Cs2Zn2Cl3Br3 (space group P-6m2), -1.2% biaxial strain in the (10-10) plane; PET-OMat-S (machine-learned potential); energy relative to the unstrained cell 0.968 meV/atom; mean in-plane stress, positive in tension -0.413 GPa
zinc metastannate (space group C2/m, monoclinic), at 3 GPa; PBE; volume 12.5 Å³ per atom
NaAgCl2 (space group R-3m, rhombohedral); PBE; volume 22.6 Å³ per atom
CuFeC2O6 (space group R-3, rhombohedral), -1.5% biaxial strain in the (0001) plane; WC; largest spin moment on one atom 3.859 μB
CdAgPO4 (space group Cmcm); HSE06@PBE; calculated band gap 2.72 eV
WMo3Te8 (space group Imm2), +1.5% uniaxial strain along [001], other dimensions held; PBE; calculated band gap 0.74 eV
hafnium diselenide, free-standing 2D crystal, +1% biaxial strain in its plane; BLYP; electron affinity 5.16 eV
K2CuSbCl6 (space group Fm-3m, cubic); HSEsol; calculated band gap 1.55 eV
EuVO2S (space group P4/mmm); PBEsol; largest spin moment on one atom 6.463 μB
antimony (space group R-3m, rhombohedral), started as P21/m; PBEsol+D3(BJ) (remark: doubtful); density of states within about 0.4 eV of the Fermi level 0.424 states/eV per atom
PbNbO3 (space group Pm-3m); MACE-MPA-0 (machine-learned potential); bulk modulus 176 GPa
BaSrZr2O6 (space group Amm2, orthorhombic), -1.5% biaxial strain in the (010) plane; WC; calculated smallest direct gap 3.397 eV
bcc vanadium, at 10 GPa; PBE; density of states within about 0.2 eV of the Fermi level 1.692 states/eV per atom; mean Fermi velocity 4.137 10⁵ m/s
Pt7PdGeSi7 (space group Pm, monoclinic); SevenNet-0 (machine-learned potential); formation energy -0.64 eV per atom
ScB3N4 (space group Imm2, orthorhombic); LDA; volume 9.7 Å³ per atom
LiGaS2 (space group R-3m); PBEsol; formation energy -0.93 eV per atom
HfWMo2N4 (space group P2/m, monoclinic), at 2 GPa; SCAN; density of states within about 0.2 eV of the Fermi level 0.430 states/eV per atom
AlB3N4 (space group Imm2, orthorhombic); rVV10; calculated band gap 2.57 eV
InGa3Te4 (space group P3m1), -1% uniaxial strain along [1-100]; HSE06@PBE; calculated smallest direct gap 0.902 eV
sodium selenate (space group Fddd, orthorhombic); PBE; longest distance from O to its first shell of neighbours 1.676 Å
Al2AsBi (space group P3m1); PBEsol+D3; formation energy -0.09 eV per atom
Mo6PtAl (space group Pm-3); PBEsol; volume 15.1 Å³ per atom
Al3PAs2 (space group P3m1, trigonal), on the lattice of Ga3PAs2; GFN1-xTB (tight binding); shear modulus (Hill average) 26.05 GPa; Young's modulus (Hill average) 64.76 GPa; elastic constant C11 82.01 GPa; elastic constant C12 27.97 GPa; elastic constant C13 19.08 GPa; elastic constant C33 82.15 GPa
PbSnO2Se (space group I4mm); PBE+D3(BJ); formation energy -0.87 eV per atom
CoIr (space group P4/mmm, tetragonal); PET-OMat-S (machine-learned potential); energy relative to the P4/nmm order with 17% unlike pairs -16.45 meV/atom
Li9Si4 (space group P63/mmc, hexagonal); MACE-MPA-0 (machine-learned potential); formation energy -0.25 eV per atom
NaLaRu2O6 (space group P4/mmm, tetragonal); PBE; volume 12.2 Å³ per atom
LiNiZn2 (space group Fm-3m, cubic); r²SCAN (remark: doubtful: it includes the strain energy of another functional's geometry); formation energy -0.22 eV per atom
Rb5Br4I (space group P4/mmm, tetragonal), at 1.5 GPa; SevenNet-0+D3(BJ) (machine-learned potential); volume 37.9 Å³ per atom
Cu4S2SeTe (space group P3m1, trigonal); PET-MAD-S 1.6 (machine-learned potential); bulk modulus 79 GPa
CdZn4S4Te (space group R3m, rhombohedral), +1% biaxial strain in the (0001) plane; PBE; volume 23.4 Å³ per atom
manganese metastannate (space group R3c, rhombohedral); PBEsol; lattice constant a 5.368 Å; lattice constant c 14.09 Å; density 6.282 g/cm³; mean distance to the nearest neighbour 2.062 Å